Relaxed structures from a DFT study of the Sb vacancy at the Sb core of the 30° Shockley partial in AlSb (F-43m)

They can include metastable forms and reference structures, such as a clean host or a free molecule. Learned potentials proposed many of the starting structures, and made any amorphous part.

The defect in the dipole's cell (Al288Sb287, charge -2, net moment 1 μB), relaxed in r2SCAN:
575
Lattice="23.3494 -21.4254 1.0394 22.1577 21.4254 -0.9375 0 0 17.4789" pbc="T T T"
Sb 13.617 10.249 -0.413
Al 16.156 11.128 -0.274
Al 31.286 11.135 -0.323
Sb 18.694 6.647 -0.231
Sb 26.297 6.661 -0.183
Al 21.225 7.539 -0.187
Al 28.812 7.549 -0.238
Sb 21.223 10.22 -0.196
Sb 28.783 10.219 -0.238
Al 23.749 11.117 -0.187
Sb 16.192 13.812 -0.24
Al 18.732 14.696 -0.158
Al 26.293 14.699 -0.173
Al 26.362 3.988 -0.126
Sb 23.771 13.796 -0.144
Sb 18.808 17.374 -0.063
Sb 26.348 17.374 -0.087
Al 21.352 18.28 -0.034
Al 29.264 -3.118 0.246
Al 14.083 -3.169 0.348
Sb 34.469 -3.906 0.411
Al 11.66 -6.854 0.511
Al 34.449 -6.612 0.517
Sb 11.658 -4.23 0.543
Sb 9.124 -7.641 0.659
Al 6.703 -3.119 0.79
Al 37.034 -3.066 0.908
Sb 6.85 -0.433 0.898
Al 4.37 0.468 1.014
Sb 44.924 -0.464 1.165
Al 42.422 0.443 1.233
Sb 4.644 3.133 1.319
Sb 37.203 -0.406 1.369
Al 7.222 3.985 1.392
Sb 7.257 6.675 1.49
Al 37.582 4.076 1.616
Sb 37.621 6.738 1.657
Al 9.809 7.536 1.679
Al 12.349 11.168 1.747
Sb 12.417 3.029 1.806
Sb 35.073 3.255 1.809
Sb 14.897 6.664 1.847
Al 32.581 7.615 1.807
Sb 32.564 10.273 1.837
Al 14.926 3.974 1.925
Sb 30.087 6.674 1.937
Al 17.428 7.551 1.944
Sb 17.428 10.235 1.925
Sb 20.023 3.096 2.035
Al 30.147 3.998 2
Sb 22.504 6.654 2.005
Al 25.026 7.544 2.001
Sb 25.006 10.219 1.995
Al 19.96 11.122 1.986
Al 27.524 11.109 1.956
Sb 19.988 13.802 2.029
Sb 27.524 13.779 1.998
Al 22.518 14.697 2.05
Sb 32.74 -0.451 2.114
Sb 27.639 3.103 2.061
Al 22.552 3.977 2.062
Sb 22.585 17.375 2.144
Al 25.116 18.285 2.12
Sb 10.405 -0.663 2.237
Sb 17.554 -0.456 2.156
Sb 25.279 -0.463 2.201
Al 20.101 0.421 2.175
Al 27.792 0.431 2.17
Sb 20.414 -18.301 2.395
Al 22.938 -17.398 2.357
Sb 23.002 -14.72 2.441
Al 25.534 -13.831 2.448
Al 22.984 -6.69 2.442
Sb 22.915 -4.017 2.362
Al 17.833 -3.117 2.383
Al 25.436 -3.133 2.369
Al 12.794 0.396 2.366
Al 17.975 -13.807 2.506
Sb 25.553 -11.151 2.479
Sb 17.976 -11.138 2.533
Al 20.493 -10.251 2.482
Al 28.087 -10.266 2.524
Sb 20.466 -7.579 2.46
Sb 28.074 -7.585 2.494
Sb 15.353 -4.054 2.518
Sb 30.564 -4.009 2.472
Al 33.092 -3.075 2.526
Al 15.412 -6.716 2.559
Al 30.607 -6.688 2.574
Al 35.059 0.715 2.617
Sb 33.171 -11.184 2.68
Al 12.931 -10.289 2.679
Sb 12.911 -7.63 2.716
Sb 35.721 -7.555 2.733
Al 10.411 -3.264 2.701
Al 7.876 -6.752 2.862
Sb 7.895 -4.095 2.939
Al 38.272 -6.703 2.974
Sb 38.335 -4.022 3.068
Al 8.155 0.436 3.099
Al 40.901 -3.146 3.169
Sb 3.146 -0.457 3.213
Al 0.641 0.449 3.289
Sb 41.166 -0.475 3.399
Al 38.666 0.398 3.504
Sb 8.5 3.078 3.588
Sb 38.809 3.1 3.751
Al 11.086 3.893 3.924
Sb 11.074 6.606 3.905
Al 36.366 7.607 3.863
Al 33.865 4.174 4.005
Sb 33.826 6.813 3.998
Al 13.607 7.543 4.011
Sb 13.613 10.244 3.96
Al 31.306 11.133 4.045
Sb 18.713 6.667 4.146
Al 28.821 7.56 4.127
Sb 28.793 10.231 4.13
Al 16.152 11.13 4.099
Sb 16.181 13.818 4.134
Sb 16.239 3.1 4.152
Sb 31.419 3.106 4.172
Al 18.766 3.988 4.217
Al 26.363 3.988 4.237
Sb 26.306 6.663 4.182
Al 21.241 7.551 4.186
Sb 21.228 10.229 4.174
Al 23.752 11.12 4.184
Sb 23.77 13.798 4.226
Al 18.723 14.697 4.216
Al 26.292 14.694 4.199
Al 31.512 0.41 4.321
Sb 23.848 3.1 4.255
Sb 18.788 17.375 4.319
Sb 26.347 17.372 4.286
Al 21.329 18.28 4.341
Sb 21.466 -0.456 4.354
Sb 29.009 -0.461 4.398
Al 16.413 0.432 4.42
Al 23.983 0.428 4.361
Sb 24.185 -18.295 4.536
Al 26.727 -17.395 4.547
Al 21.637 -3.124 4.534
Al 19.155 -17.403 4.596
Sb 26.795 -14.716 4.637
Al 21.739 -13.828 4.633
Sb 24.257 -7.583 4.635
Al 19.199 -6.688 4.643
Sb 19.131 -4.016 4.561
Sb 26.724 -4.024 4.577
Al 29.249 -3.123 4.62
Sb 13.919 -0.485 4.631
Sb 19.219 -14.723 4.674
Al 29.339 -13.835 4.702
Sb 21.753 -11.15 4.663
Sb 29.366 -11.146 4.723
Al 16.721 -10.262 4.735
Al 24.278 -10.26 4.659
Sb 16.694 -7.598 4.725
Al 26.786 -6.699 4.663
Al 14.103 -3.153 4.705
Sb 14.213 -11.165 4.832
Al 31.908 -10.254 4.839
Sb 31.919 -7.556 4.783
Sb 34.488 -3.903 4.775
Al 11.639 -6.717 4.905
Al 34.456 -6.611 4.882
Sb 11.607 -4.04 4.94
Sb 9.135 -7.628 5.027
Al 6.716 -3.158 5.163
Al 35.117 0.714 5.234
Al 37.075 -3.099 5.257
Sb 6.942 -0.477 5.31
Al 4.438 0.452 5.403
Sb 44.856 -0.462 5.555
Al 42.352 0.445 5.635
Sb 37.438 -0.472 5.717
Sb 4.645 3.128 5.687
Al 7.208 4.002 5.757
Sb 7.253 6.687 5.856
Al 37.609 4.077 5.957
Sb 37.63 6.738 6.028
Sb 35.116 3.231 6.133
Al 9.806 7.542 6.055
Al 12.348 11.174 6.119
Sb 12.394 3.041 6.213
Sb 14.893 6.656 6.227
Al 32.575 7.623 6.211
Sb 32.566 10.279 6.222
Al 14.939 3.965 6.313
Al 30.135 4.004 6.338
Sb 30.081 6.679 6.307
Al 17.43 7.549 6.317
Sb 17.426 10.233 6.294
Al 27.53 11.108 6.327
Sb 20.071 3.109 6.417
Sb 27.629 3.105 6.43
Al 22.588 3.993 6.438
Sb 22.522 6.667 6.376
Al 25.041 7.551 6.369
Sb 25.012 10.224 6.365
Al 19.96 11.118 6.356
Sb 19.987 13.797 6.396
Sb 27.523 13.778 6.372
Al 22.516 14.694 6.419
Sb 32.953 -0.391 6.466
Sb 22.579 17.371 6.508
Al 25.104 18.284 6.487
Sb 17.774 -0.464 6.564
Sb 25.241 -0.464 6.579
Al 20.26 0.439 6.558
Al 27.745 0.431 6.564
Al 22.923 -17.395 6.73
Sb 22.914 -4.017 6.734
Al 25.433 -3.132 6.741
Sb 20.396 -18.299 6.769
Sb 22.995 -14.717 6.811
Al 25.525 -13.821 6.82
Sb 25.551 -11.141 6.848
Sb 20.465 -7.577 6.833
Al 22.984 -6.691 6.814
Sb 30.586 -3.984 6.836
Al 17.882 -3.133 6.752
Al 12.677 0.425 6.831
Al 17.983 -13.809 6.876
Sb 17.981 -11.14 6.912
Al 28.087 -10.254 6.896
Al 20.496 -10.25 6.854
Sb 28.082 -7.572 6.862
Al 15.433 -6.718 6.918
Al 30.617 -6.668 6.939
Sb 15.389 -4.051 6.862
Al 33.121 -3.04 6.883
Sb 33.171 -11.181 7.049
Al 12.94 -10.304 7.024
Sb 12.935 -7.651 7.029
Sb 35.717 -7.551 7.106
Al 7.878 -6.766 7.236
Al 10.393 -3.285 7.222
Sb 7.878 -4.109 7.335
Al 38.266 -6.697 7.356
Sb 38.318 -4.014 7.466
Al 40.882 -3.134 7.554
Sb 3.128 -0.457 7.559
Al 0.637 0.455 7.632
Al 8.018 0.479 7.597
Sb 10.387 -0.667 7.831
Sb 41.083 -0.457 7.822
Al 38.571 0.471 7.964
Sb 8.475 3.114 7.964
Sb 38.794 3.146 8.136
Al 36.364 7.61 8.234
Al 11.08 3.911 8.344
Al 33.863 4.053 8.348
Sb 11.067 6.62 8.279
Sb 13.613 10.25 8.328
Sb 33.851 6.724 8.358
Al 13.604 7.55 8.387
Al 31.298 11.141 8.418
Sb 16.268 3.108 8.527
Sb 31.383 3.133 8.531
Sb 18.725 6.679 8.516
Al 28.82 7.554 8.502
Sb 21.231 10.235 8.545
Sb 28.792 10.225 8.502
Al 16.155 11.129 8.47
Sb 16.19 13.813 8.501
Al 31.591 0.469 8.609
Sb 23.86 3.104 8.638
Al 18.786 4.003 8.585
Al 26.372 3.994 8.615
Sb 26.305 6.667 8.558
Al 21.251 7.559 8.556
Al 23.756 11.122 8.555
Sb 23.765 13.798 8.598
Al 18.731 14.697 8.584
Al 26.286 14.691 8.57
Sb 29.077 -0.449 8.734
Sb 18.806 17.374 8.681
Sb 26.319 17.365 8.657
Al 21.348 18.281 8.714
Sb 21.494 -0.456 8.781
Al 16.574 0.446 8.753
Al 23.996 0.43 8.764
Sb 24.182 -18.292 8.901
Al 26.721 -17.39 8.913
Sb 19.139 -4.022 8.949
Sb 26.732 -4.014 8.946
Al 21.645 -3.126 8.913
Sb 14.121 -0.482 8.892
Al 19.156 -17.398 8.978
Sb 26.79 -14.712 9.001
Al 21.74 -13.824 9.007
Sb 21.757 -11.146 9.036
Al 24.282 -10.255 9.033
Sb 24.262 -7.578 9.007
Al 19.198 -6.692 9.021
Al 26.791 -6.691 9.032
Al 29.261 -3.116 8.984
Sb 19.219 -14.719 9.05
Al 29.334 -13.833 9.074
Sb 29.363 -11.145 9.092
Al 16.712 -10.258 9.107
Sb 16.686 -7.589 9.106
Sb 34.468 -3.903 9.15
Al 14.159 -3.16 9.059
Sb 14.196 -11.149 9.21
Al 31.902 -10.247 9.204
Sb 31.913 -7.551 9.151
Al 11.697 -6.862 9.257
Al 34.448 -6.608 9.255
Sb 11.727 -4.236 9.276
Sb 9.146 -7.633 9.396
Al 6.669 -3.148 9.538
Al 37.034 -3.065 9.647
Sb 6.732 -0.459 9.721
Al 4.284 0.481 9.804
Sb 44.924 -0.464 9.929
Al 42.421 0.442 9.983
Sb 37.205 -0.405 10.106
Sb 4.623 3.143 10.06
Al 7.198 4.006 10.149
Sb 7.245 6.692 10.231
Al 37.583 4.075 10.358
Sb 37.623 6.736 10.401
Al 9.796 7.562 10.425
Sb 35.073 3.256 10.549
Al 32.584 7.621 10.549
Al 12.347 11.177 10.488
Sb 12.431 3.053 10.579
Sb 14.905 6.677 10.592
Sb 32.57 10.281 10.58
Al 14.95 3.989 10.682
Al 30.149 4.002 10.742
Sb 22.52 6.67 10.75
Sb 30.09 6.679 10.68
Al 17.436 7.562 10.687
Al 25.04 7.556 10.744
Sb 17.432 10.245 10.667
Sb 25.016 10.229 10.736
Al 19.965 11.128 10.728
Al 27.534 11.118 10.696
Sb 27.536 13.788 10.735
Sb 10.502 -0.655 10.755
Sb 20.061 3.113 10.797
Sb 27.642 3.107 10.805
Al 22.579 3.995 10.811
Sb 19.991 13.807 10.771
Al 22.521 14.7 10.795
Sb 32.736 -0.449 10.852
Al 27.795 0.433 10.916
Sb 22.588 17.377 10.891
Al 25.119 18.287 10.875
Sb 17.738 -0.451 10.993
Sb 25.283 -0.459 10.957
Al 20.228 0.442 10.961
Sb 20.412 -18.301 11.139
Al 22.934 -17.395 11.104
Sb 22.92 -4.015 11.113
Al 17.873 -3.119 11.126
Al 25.44 -3.13 11.114
Al 12.92 0.425 11.085
Sb 23 -14.718 11.184
Al 17.977 -13.807 11.25
Al 25.531 -13.828 11.196
Sb 25.551 -11.148 11.221
Al 20.496 -10.249 11.225
Sb 20.469 -7.577 11.207
Sb 28.072 -7.582 11.235
Al 22.987 -6.688 11.186
Sb 30.561 -4.007 11.211
Sb 17.979 -11.138 11.281
Al 28.085 -10.263 11.269
Al 15.425 -6.689 11.298
Al 30.605 -6.685 11.313
Sb 15.379 -4.021 11.262
Al 33.089 -3.074 11.265
Sb 33.166 -11.165 11.413
Al 12.939 -10.282 11.424
Al 10.431 -3.263 11.392
Al 35.057 0.715 11.353
Sb 12.93 -7.623 11.466
Sb 35.72 -7.549 11.471
Al 7.89 -6.747 11.596
Al 38.272 -6.7 11.716
Sb 7.915 -4.088 11.666
Sb 38.334 -4.02 11.808
Al 8.228 0.454 11.78
Al 40.9 -3.145 11.913
Sb 3.146 -0.459 12.018
Sb 41.162 -0.475 12.145
Al 0.641 0.45 12.061
Al 38.663 0.398 12.246
Sb 8.54 3.096 12.296
Sb 38.809 3.099 12.493
Sb 11.071 6.637 12.623
Al 36.367 7.612 12.606
Al 11.131 3.93 12.743
Al 33.866 4.177 12.744
Sb 33.828 6.816 12.739
Sb 13.615 10.256 12.697
Al 13.601 7.557 12.752
Al 16.153 11.136 12.841
Al 31.314 11.155 12.786
Sb 16.224 3.092 12.9
Sb 31.421 3.107 12.913
Sb 18.713 6.669 12.886
Sb 26.312 6.671 12.926
Al 21.24 7.555 12.926
Al 28.827 7.571 12.87
Sb 21.233 10.234 12.914
Sb 28.802 10.244 12.871
Al 23.759 11.128 12.925
Sb 16.183 13.822 12.876
Al 26.31 14.708 12.939
Sb 23.856 3.105 13.007
Al 18.742 3.988 12.956
Al 26.368 3.995 12.984
Sb 23.785 13.807 12.966
Al 18.724 14.698 12.959
Sb 26.39 17.387 13.024
Sb 29.011 -0.46 13.145
Al 16.301 0.4 13.097
Al 24.001 0.432 13.133
Al 31.513 0.411 13.063
Sb 18.79 17.376 13.062
Al 21.332 18.279 13.087
Sb 21.492 -0.454 13.159
Sb 24.186 -18.293 13.281
Al 19.154 -17.403 13.34
Al 26.728 -17.396 13.301
Sb 19.129 -4.014 13.325
Sb 26.725 -4.024 13.322
Al 21.637 -3.125 13.286
Sb 19.219 -14.723 13.417
Sb 26.796 -14.716 13.383
Al 21.739 -13.826 13.377
Sb 21.753 -11.148 13.407
Al 24.279 -10.259 13.403
Sb 24.258 -7.582 13.38
Al 19.199 -6.683 13.392
Al 26.786 -6.698 13.406
Al 29.25 -3.123 13.363
Al 14.122 -2.975 13.4
Al 29.341 -13.837 13.457
Sb 29.367 -11.148 13.467
Al 16.719 -10.246 13.476
Sb 16.689 -7.579 13.472
Sb 31.918 -7.553 13.522
Sb 34.486 -3.902 13.514
Sb 13.796 -0.329 13.486
Sb 14.214 -11.158 13.578
Al 31.907 -10.25 13.581
Al 11.644 -6.657 13.631
Al 34.455 -6.61 13.622
Sb 11.649 -3.966 13.648
Sb 9.15 -7.602 13.766
Al 6.769 -3.133 13.906
Al 37.072 -3.099 13.996
Al 35.116 0.714 13.97
Sb 7.13 -0.465 14.07
Al 4.568 0.438 14.157
Sb 44.847 -0.463 14.31
Al 42.346 0.446 14.382
Sb 4.677 3.119 14.422
Sb 37.433 -0.472 14.457
Al 7.246 3.967 14.495
Sb 7.272 6.664 14.597
Al 37.608 4.079 14.696
Sb 37.63 6.74 14.768
Al 9.819 7.545 14.792
Sb 12.31 2.789 14.882
Sb 35.116 3.231 14.872
Al 32.576 7.63 14.95
Al 12.349 11.175 14.858
Al 14.759 3.905 14.999
Sb 14.868 6.618 14.951
Sb 30.083 6.682 15.048
Al 17.399 7.528 15.05
Sb 17.42 10.219 15.032
Sb 32.565 10.287 14.962
Al 30.138 4.006 15.079
Sb 22.515 6.665 15.116
Al 25.037 7.555 15.109
Sb 25.019 10.232 15.104
Al 19.954 11.112 15.095
Al 27.539 11.129 15.066
Sb 19.991 13.793 15.135
Sb 27.55 13.804 15.11
Sb 32.955 -0.392 15.206
Sb 20.043 3.104 15.156
Sb 27.632 3.105 15.174
Al 22.566 3.987 15.179
Al 22.521 14.694 15.157
Sb 22.597 17.371 15.245
Al 25.128 18.284 15.222
Sb 17.651 -0.459 15.293
Sb 25.25 -0.465 15.342
Al 20.164 0.431 15.312
Al 27.752 0.432 15.315
Sb 20.398 -18.299 15.511
Al 22.926 -17.396 15.475
Sb 22.912 -4.019 15.484
Al 17.828 -3.121 15.494
Al 25.431 -3.134 15.487
Sb 22.997 -14.718 15.553
Al 17.981 -13.804 15.615
Al 25.528 -13.823 15.564
Sb 25.554 -11.143 15.59
Al 28.09 -10.257 15.639
Al 20.495 -10.247 15.597
Sb 20.463 -7.575 15.58
Sb 28.084 -7.575 15.604
Al 22.982 -6.691 15.558
Sb 15.327 -4.006 15.59
Sb 30.588 -3.987 15.577
Al 33.122 -3.041 15.623
Sb 17.979 -11.135 15.651
Al 15.413 -6.671 15.651
Al 30.619 -6.671 15.682
Sb 33.172 -11.178 15.788
Al 12.933 -10.278 15.76
Sb 12.919 -7.62 15.763
Sb 35.717 -7.549 15.845
Al 10.47 -3.09 15.918
Al 7.907 -6.712 15.974
Al 38.266 -6.696 16.096
Sb 7.966 -4.041 16.077
Sb 38.316 -4.013 16.205
Al 40.88 -3.135 16.294
Sb 3.171 -0.457 16.274
Al 8.449 0.403 16.343
Al 0.669 0.454 16.36
Sb 41.072 -0.457 16.562
Al 38.564 0.472 16.704
Sb 8.53 3.096 16.703
Sb 38.792 3.147 16.876
Al 10.847 -0.669 16.961
Al 11.128 3.897 16.955
Sb 11.082 6.613 17.01
Al 36.362 7.616 16.97
Al 33.865 4.053 17.087
Sb 33.851 6.725 17.095
Al 13.606 7.548 17.108
Sb 16.164 3.087 17.214
Al 31.598 0.47 17.35
Sb 31.385 3.133 17.27
Al 18.709 3.96 17.307
Al 16.216 0.409 17.38
Sb 23.847 3.098 17.374
Sb 13.67 -0.554 17.53
Sb 21.443 -0.459 17.514
Sb 29.087 -0.452 17.477
Al 23.959 0.426 17.504
Sb 24.199 -18.293 17.638
Al 26.745 -17.402 17.648
Al 19.155 -17.397 17.716
Sb 26.802 -14.721 17.739
Al 21.739 -13.825 17.746
Sb 24.264 -7.581 17.746
Sb 19.108 -4.015 17.685
Sb 26.735 -4.017 17.686
Al 21.619 -3.128 17.651
Sb 19.218 -14.719 17.787
Al 29.349 -13.848 17.808
Sb 29.369 -11.157 17.831
Sb 21.757 -11.148 17.775
Al 24.282 -10.257 17.772
Al 16.705 -10.248 17.841
Sb 16.67 -7.579 17.831
Al 19.183 -6.685 17.761
Al 26.793 -6.694 17.772
Sb 14.19 -11.141 17.941
Al 31.907 -10.257 17.949
Sb 31.915 -7.558 17.894
